Simulation summary

| formula | symmetry | theory | DOS within ~0.4 eV of EF [states/eV per atom] |
|---|---|---|---|
| Al5 C3 Ga7 | P1, No. 1 | DFT-PBEsol | 0.268 |